Q: What does transition-state theory on PBEsol with r2SCAN+rVV10's prefactor give for a single tungsten adatom on Al(111) whose surface layer is a quarter Ta (remark: not checked against measurements; the adatom is metastable, as it's lower once it enters or rearranges the surface; the added element's arrangement is assumed; the prefactor is assumed, and may be tenfold off)?
A: The exchange rate per path with a surface atom at 25 °C is 2.1e-07 s⁻¹, the exchange rate per path with a surface atom at 100 °C is 0.0015 s⁻¹, the exchange rate per path with a surface atom at 250 °C is 36 s⁻¹ and the exchange rate per path with a surface atom at 400 °C is 9700 s⁻¹.

Q: What does PBEsol ΔSCF on r2SCAN+rVV10 geometries give for a surface In atom (bonded to 5 O; 1.3 Å below the adsorbate-free surface's top heavy atom) beside reacted SiMe3Cl (split into C3H9Si (on O) and Cl (on In)) on In₂O₃(111) (bixbyite, hydroxylated, bridging OH: 3.4 nm⁻²) (at a coverage of 0.56/nm²) (remark: its lab check passed, but had no case like this; its calibration, in a metal, may not carry over; other products may be lower)?
A: The In 3d5/2 binding energy (referenced to the vacuum level of the adsorbate-free surface, calibrated to one measured line) is 448.43 eV.

Task: estimate the r2SCAN+rVV10 result for a single Ta adatom on suspended single-layer 1H-MoS₂ containing one S vacancy in its upper face, at 2% biaxial tension (at the top of the penetration barrier).
Answer: height above the mid-plane of the sheet 0.58 Å, Bader effective charge of Ta, positive for electron loss 1.32 e, Hirshfeld atomic spin moment, Ta 0.07 μ_B, total spin moment of the cell 1 μ_B, r_min(Ta–S) 2.39 Å and r_min(Ta–Mo) 2.46 Å

Q: What does PBEsol on HSE06 geometries give for the Y_Hf–N_O center in ordered Hf₀.₅Zr₀.₅O₂ [Pc] (polar orthorhombic phase, Hf and Zr in alternate (001) planes, charge +3, spin 1/2, on the O site with 2 Hf and 1 Zr at a mean 2.11 Å, about C1 symmetry, nucleus: Y with 7 O at 2.09 to 2.77 Å and 1 N at 2.34 Å, part of the defect, 2.34 Å from the atom with the most spin)?
A: The ∫(ρ↑ − ρ↓) dV over the atom's Voronoi cell is 0.025 electrons.

Task: estimate the HSE result for P on Si's site with added H near the interface of Si3N4 on Si(001) (1.2 Å into the Si from interface 1) (remark: one site in one model; not checked against measurements).
Answer: binding energy of H relative to a free H atom (positive if bound), charge state +1 before and after binding 1.59 eV, binding energy of H relative to a free H atom (positive if bound), charge state 0 before and after binding 3.11 eV, binding energy referenced to a single H atom in vacuum (p-type limit with EF at the Si VBM, positive for exothermic binding) 2.10 eV, E_bind (isolated H atom reference, EF = EV + Eg/2 of Si, > 0 if bound) 2.17 eV and energy gained on binding a free hydrogen atom when the Fermi level lies at the conduction band minimum of silicon 2.73 eV

Q: What does RPBE give for interfacial In at coincident Cu(111)/3C-SiC(-1-1-1) (C-terminated) (areal solute density 1/0.72 nm⁻², commensurate 13:9 surface cells, θ = 13.9°, ε(SiC) = -1.4%, -1.4%) (remark: not checked against measurements; an idealized interface, with no sites tried inside the SiC)?
A: The energy change on moving the solute from a substitutional site in bulk Cu to the most stable segregation site is -0.17 eV.

Task: estimate the HSE result for the Ta_Zr–Cl_O center in monoclinic ZrO₂ [P2₁/c] (charge -1, spin 1/2, on the O site with 3 Zr at a mean 2.09 Å, about C1 symmetry, nucleus: O with 3 Zr at 2.12 to 2.18 Å and 1 Ta at 2.19 Å, 2.19 Å from the atom with the most spin) (remark: this charge is never the stable one).
Answer: oxygen-17 hyperfine interaction tensor eigenvalue closest to zero 2.16 MHz, intermediate-magnitude principal value of the ¹⁷O hyperfine tensor 5.05 MHz, ¹⁷O A-tensor eigenvalue of largest magnitude -13.4 MHz and A_iso^core(¹⁷O) 3.27 MHz

Q: What does LAK on r2SCAN geometries give for an O atom (bonded to 2 In and 1 Zn; 3.39 Å from the defect) at two interstitial H from a split H2 (charge 0; as one H on metal and a hydroxyl; the metals nearest to either H are Zn at 1.7 Å, Zn at 1.8 Å, In at 2.7 Å, Zn at 2.7 Å and Zn at 2.7 Å) in amorphous In-Ga-Zn oxide (In:Ga:Zn = 5:1:6) (remark: such values missed their lab check; a learned potential made the glass)?
A: The ¹⁷O NMR quadrupolar coupling parameter C_Q is 5.07 MHz.

Q: What does HSE06 on r2SCAN+rVV10 geometries give for polar orthorhombic (Pca21) ZrO2 with Gd on 12.5% of the cation sites and F on 6.25% of the anion sites (stress-free, one quasi-random Zr28Gd4O60F4 cell) (remark: not checked against measurements; 4f levels left out)?
A: The calculated Eg (counting any defect levels) is 5.50 eV.

Q: What does HSE06 on r2SCAN geometries give for 3C-SiC (space group F-43m) doped with 1.5×10²¹ cm⁻³ S occupying 3.12% of the C sites (neutral dopants arranged periodically, fixed undoped r2SCAN cell, without spin-orbit interaction) (remark: this method missed its lab check)?
A: The calculated doped-minus-undoped band gap difference using the host-like band edges is -0.133 eV.

Task: estimate the HSE06 on r2SCAN geometries result for N_O at the perfect basal screw dislocation in ZnO [P6₃mc] (Burgers vector 1/3⟨11-20⟩, line along ⟨11-20⟩, core structure: shuffle set, in the middle of a six-membered ring, one defect per 12.9 Å of line) (remark: the same calculation in r2SCAN missed its lab check in Si).
Answer: Eb to the dislocation (q = 0, Eb > 0 attractive) 0.62 eV and Eb to the dislocation (q = -1, Eb > 0 attractive) 0.16 eV

Q: What does GGA-PBEsol give for the band of the symmetric C-H stretch of CH3 bonded to N (6 modes per cell) at the reacting site after the step Ti(NMe2)4 → Ti(NMe2)3* + NMe2* on Ru(0001) with 0.25 ML of O in hcp hollows, (2×2) (slab model with a cell area of 1.0 nm²) (remark: the product may have lower forms)?
A: The average interatomic distance in the bonds that stretch is 1.113 Å.

Q: What does HSE06 on r2SCAN geometries give for an O atom (of a hydroxyl; neighbours Zn at 1.98 Å (which has 4 O), Zn at 2.07 Å (5 O), Zn at 2.40 Å (5 O); H at 0.977 Å; 0.98 Å from the defect) at interstitial H (charge +1; as a hydroxyl; nearest metals Zn at 2.4 Å, Zn at 2.5 Å, Zn at 2.6 Å, Zn at 2.8 Å and Zn at 2.8 Å) in amorphous Ga-Zn oxide (Ga:Zn = 1:5) (remark: such values missed their lab check; a learned potential made the glass; the sign means little, as η is near 1)?
A: The ¹⁷O NMR quadrupolar coupling parameter C_Q is 5.33 MHz and the EFG tensor asymmetry is 0.97.

Q: What does r2SCAN molecular dynamics give for the recoil ejection of HfCl2 from the surface of reconstructed bare monoclinic HfO₂(001) with 2.8 nm⁻² of O sites then each taken by 2 Cl (collective outward surface-normal recoil of 11.56 eV on HfCl₂ with its co-shared ligands, 3 Hf-O and 2 Cl-Hf substrate bonds, Hf 2.27 Å below the highest atom, 1.06 nm² cell, 0 K, one trajectory, ejecta = kicked atoms and ligands that came along, less those that separated) (remark: may be off, as the trajectory didn't conserve energy well)?
A: The restoring (binding) force on the ejecting fragment at 20.04 fs is 5.50 eV/Å, the restoring (binding) force on the ejecting fragment at 38.04 fs is 6.12 eV/Å, the restoring (binding) force on the ejecting fragment at 62.04 fs is 4.13 eV/Å, the restoring (binding) force on the ejecting fragment at 92.04 fs is 2.96 eV/Å, the restoring (binding) force on the ejecting fragment at 131.04 fs is 1.95 eV/Å and the restoring (binding) force on the ejecting fragment at 182.04 fs is 1.39 eV/Å.

Task: estimate the r2SCAN+rVV10 result for antipolar orthorhombic Pbca Hf₀.₅Zr₀.₅O₂ with a zinc cation fraction of 3.12% and a compensating oxygen-vacancy concentration of 1.56% of O sites (Zr₁₆Hf₁₅ZnO₆₃ SQS supercell, one configuration, matched to the polar phase's (111) plane at 0% biaxial strain, own lowest-energy orientation).
Answer: ECN(Zn) 5.9, mean bond length around Zn 2.147 Å, ECN(Hf) 6.7, mean bond length around Hf 2.130 Å, ECN(Zr) 6.8 and mean bond length around Zr 2.151 Å

Q: What does r²SCAN give for a Zn atom (bonded to 4 O; 2.43 Å from the defect) at interstitial H (charge +1; as a hydroxyl; nearest metals Zn at 2.4 Å, In at 2.5 Å, Zn at 2.5 Å, In at 2.6 Å and Zn at 2.7 Å) in amorphous In-Ga-Zn-O (In:Ga:Zn = 1:1:4) (remark: such values missed their lab check; a learned potential made the glass; includes a lasting rearrangement of the glass)?
A: The C_Q(⁶⁷Zn) is 22.3 MHz and the EFG tensor asymmetry is 0.23.

Task: estimate the rev-vdW-DF2 result for the band of the Ru-O stretch of O bonded to Ru (one mode per cell) at the reacting site after the step RuO4 → RuO3* + O* on bare Cu(111) (0.9 nm² cell) (remark: such values missed their lab check in r2SCAN+rVV10; the product may have lower forms).
Answer: harm. freq. 921 cm^-1

Q: What does TASK on r2SCAN+rVV10 geometries give for a w-AlN(0001) capacitor (Pd(001) electrodes, shorted, V = 0) (film thickness 8 cation planes, face-centered cubic palladium strained in-plane to match the film, atomically sharp interfaces, single-domain state) (remark: the same calculation in HSE06 missed its lab check)?
A: The EC − EF at the interface that the polarisation points away from is 4.55 eV, the electron barrier height for polarization directed toward the interface is 4.01 eV, the Φp (P pointing away from the interface) is 1.45 eV and the depth of the valence-band maximum below the electrode Fermi level (P toward the interface) is 1.98 eV.

Task: estimate the r²SCAN result for an O atom (bonded to 2 In, 1 Ga and 1 Zn; 3.29 Å from the defect) at interstitial H (charge -1; as a hydroxyl; nearest metals Ga at 2.4 Å, Ga at 2.5 Å, Ga at 2.6 Å, Ga at 3.0 Å and In at 3.1 Å) in amorphous In-Ga-Zn-O (In:Ga:Zn = 1:4:1) (remark: not checked against measurements; a learned potential made the glass; metals trap two of the electrons, and in HSE06 such forms are almost never as stable as charge +1; without the cell's charged background, about 0.2 eV higher per unit of positive charge; with the core hole its sign may differ).
Answer: initial-state contribution to the O 1s binding energy shift from the average over O atoms in the defect-free film 0.49 eV and O 1s binding energy shift without final-state effects, relative to the same atom in the absence of the defect 0.19 eV

Q: What does r²SCAN give for interstitial P (Pᵢ) diffusion in TiAlN₂ [I4₁/amd] (at the energy minimum P displaces one N atom and sits on its lattice site) (remark: not checked against measurements; the small cell strains the interstitial, raising its energy; the small cell strains the saddle, raising its energy)?
A: The classical (001) in-plane migration barrier (no ZPE) is 2.12 eV and the ZPE-corrected diffusion barrier in the (001) plane is 2.10 eV.

Task: estimate the HSE06 ΔSCF on r2SCAN+rVV10 geometries result for a surface C atom (bonded to 3 Si, and to Si of the adsorbate; 0.1 Å above the adsorbate-free surface's top heavy atom) beside reacted SiMe3(NMe2) (split into C4H12NSi (on C and Si) and CH3 (on Si)) on unterminated 4H-SiC(11-20) surface (at a coverage of 0.93/nm²) (remark: its lab check passed, but had no case like this; other products may be lower).
Answer: C 1s binding energy (referenced to the vacuum level of the adsorbate-free surface, calibrated to one measured line) 288.70 eV and C 1s CLS relative to the substrate component 0.80 eV

Q: What does r2SCAN+rVV10 give for the reaction Y-O-H* + GaMe3 → Y-O-GaMe2* + CH4 (next cycle's ligand exchange; following O-H* + YCp3 → O-Y(C5H5)2* + CpH and then O-Y(C5H5)2* + H2O → O-Y(C5H5)(OH)* + CpH and then O-Y(C5H5)(OH)* + H2O → O-Y(OH)2* + CpH; the grafted Y is bonded to three O and one OH of the surface) on (101) surface of α-cristobalite SiO₂ with 4.9 Q³ silanols per nm² (computational cell spanning 1.63 nm^2) (remark: a surface group had already gained or lost an atom, unlike in the equation; the starting fragment isn't quite the equation's)?
A: The calculated E_gap (thin slab, incl. surface states, before reaction) is 5.63 eV, the calculated band gap of the thin slab at the transition state (surface states included) is 4.47 eV and the calculated HOMO–LUMO gap of the thin slab after reaction (including surface states, any gaseous by-product removed) is 4.32 eV.

Task: estimate the HSE result for N on O's site next to a vacancy of O in ZrSiO4 [I41/amd] (in the lowest form on its migration path) (remark: a rival form or path lies close; not checked against measurements).
Answer: lowest principal value of the force dipole tensor at defect charge q = -1, Fermi level at the top of the valence band (positive when it dilates the crystal) -3.0 eV, intermediate principal value of the elastic dipole tensor (positive = expansive) for charge state -1, Fermi level at the VBM 0.1 eV and P_max(q = -1, EF = E_VBM), largest eigenvalue of the elastic dipole tensor (positive = expansion) 0.9 eV

Task: estimate the r²SCAN result for InAs [F-43m] (sheared along [-1-12] on (111), cell otherwise free to relax).
Answer: bond distance r_In–As (bond with the largest elongation, shear strain 0%) 2.646 Å, bond distance r_In–As (bond with the largest elongation, shear strain 1.4%) 2.646 Å, bond distance r_In–As (bond with the largest elongation, shear strain 3.5%) 2.647 Å, bond distance r_In–As (bond with the largest elongation, shear strain 7%) 2.651 Å, bond distance r_In–As (bond with the largest elongation, shear strain 10.5%) 2.657 Å and bond distance r_In–As (bond with the largest elongation, shear strain 14%) 2.667 Å

Task: estimate the r²SCAN result for an O atom (bonded to 2 In and 1 Zn; to 3 In and 1 Zn without the defect; 2.87 Å from the defect) at an O vacancy (charge +2; the missing O was bonded to 1 In and 3 Zn; nearest metals Zn at 2.0 Å, Zn at 2.0 Å, In at 2.4 Å, Zn at 2.5 Å and Zn at 2.9 Å) in amorphous In-Ga-Zn-O (In:Ga:Zn = 1:3:6) (remark: such values missed their lab check; a learned potential made the glass).
Answer: ¹⁷O NMR quadrupolar coupling parameter C_Q 4.88 MHz and EFG tensor asymmetry 0.15

Q: What does PBEsol on r2SCAN geometries give for Pt_Ta in a-Ta₅₀Si₂₀N₃₀ (avg. over sites) (remark: not checked against measurements; a learned potential made the glass; sites were chosen for an easy hop of the host's atom)?
A: The Eb(solute–V_Ta), neighbouring pair, positive for attraction is 0.16 eV.

Task: estimate the BEEF-vdW on rev-vdW-DF2 geometries result for an ordered monolayer of the amine C10H6F17N (R-NH2 → RNH2*, R = 1H,1H,2H,2H-perfluorodecyl) on bare CoSi2(111), ending in a Si-Co-Si trilayer (packing density 3.28 molecules/nm², 2 per supercell) (remark: not checked against measurements).
Answer: energy of reaction per attached molecule starting from the unfunctionalised substrate and the gas (negative if downhill) -1.32 eV and work function of the bare surface 5.37 eV

Q: What does HSE give for V_O with added H near the a-HfO₂/a-SiO₂ interface (1.5 angstroms inside the SiO₂ (amorphous) from interface 1) (remark: one site in one model; the defect moves or rebonds away from this site; includes a wider rearrangement of the stack; not checked against measurements)?
A: The hydrogen binding energy with respect to interstitial H 4.0 Å into amorphous SiO₂ (positive = bound), Fermi level at the conduction-band minimum of amorphous HfO₂ is 1.65 eV.

Q: What does transition-state theory on ωB97M-V//r2SCAN+rVV10 with a CCSD(T) cluster correction give for the reaction S-H* + SiH3(NiPr2) → S-SiH3* + HNiPr2 (first ligand exchange) on Ge(100)-(2×1) with one SH and one H per dimer, all SH on the same side of the dimer row (1.28 nm² simulation cell) (remark: r2SCAN+rVV10 missed its lab check on barriers)?
A: The log10 of the rate constant in s⁻¹ from the adsorbed state at 100 °C is 6.3, the log10 of the rate constant in s⁻¹ from the adsorbed state at 200 °C is 7.5, the log10 of the rate constant in s⁻¹ from the adsorbed state at 300 °C is 8.3 and the log10 of the rate constant in s⁻¹ from the adsorbed state at 400 °C is 8.9.

Task: estimate the HSE06 on r2SCAN+rVV10 geometries result for wurtzite GaN doped with 8.33% Cr on the cation sites (unstressed, disorder represented by a single Ga₄₄Cr₄N₄₈ quasirandom cell) (remark: this method missed its lab check).
Answer: calculated Eg (counting any defect levels) 1.95 eV

Task: estimate the DFT-LDA result for a bilayer of boron phosphide on WSSe (S-W-Se from the bottom) midway between AbA Bc and AbA Ca stacking (sites labeled bottom to top, uppercase for anions and lowercase for cations, strained to the same lattice parameter) (remark: not checked against measurements).
Answer: ΔE relative to AbA Bc stacking 34.93 meV per unit cell, interlayer separation measured between the facing planes of atoms 3.493 Å and Δφ (electrostatic potential in vacuum, above minus below) 788.4 mV

Task: estimate the r²SCAN result for an In atom (bonded to 5 O; 2.82 Å from the defect) at an O vacancy (charge +2; the missing O was bonded to 1 In and 2 Ga; nearest metals Ga at 2.1 Å, Ga at 2.2 Å, In at 2.8 Å, In at 3.4 Å and In at 3.5 Å) in amorphous In-Ga-Zn oxide (In:Ga:Zn = 3:1:1) (remark: such values missed their lab check, which had only other elements; a learned potential made the glass).
Answer: QCC C_Q for In-115 288 MHz and EFG tensor asymmetry 0.55